Simulation summary

Within PBEsol ΔSCF on r2SCAN+rVV10 geometries, a surface O atom (bonded to 2 Zr, and to C of the adsorbate; 0.1 Å above the adsorbate-free surface's top heavy atom) beside intact adsorbed W(CO)6 on bare m-ZrO₂(1̄11) surface (adsorbed at an areal density of 0.75/nm²) (remark: its lab check passed, but had no case like this) is found to have an O 1s core-level binding energy (CLBE, from the surface's pre-adsorption vacuum level, aligned to one measured peak) of 536.57 eV and an O 1s CLS relative to the substrate component of 1.23 eV.
Within HSE06 ΔSCF on r2SCAN+rVV10 geometries, an O atom (in HOZn; bonded to H and Zn, and to Zn of the surface) of the adsorbed product of the step O-ZnEt* + OH → O-Zn(OH)* + Et (earlier: ZnEt2 binds at O-H and loses Et as C2H6) on hydroxyl-terminated wurtzite ZnO(0001) with bridging OH at a surface density of 5.6 nm⁻² (adsorbed at an areal density of 0.92/nm²) (remark: its lab check passed, but had no case like this; the slab has an unscreened polarization field; the slab's own field lowers the top's lines by roughly 0.2 eV against the substrate's; the product may have lower forms) is found to have an O 1s core-level binding energy (CLBE, from the surface's pre-adsorption vacuum level, aligned to one measured peak) of 534.80 eV and an O 1s CLS relative to the substrate component of 1.68 eV.